Computed values

formula, space group, system, method, V/N [Å³ per atom]
rhombohedral YSc₂AlN₄ (yttrium scandium aluminum nitride), #166, -, HSE06 hybrid DFT, 11.3
tetragonal CeSnO₄ (cerium tin oxide), #123, "(001) biaxial strain, ε = -3%", r2SCAN meta-GGA, 11.7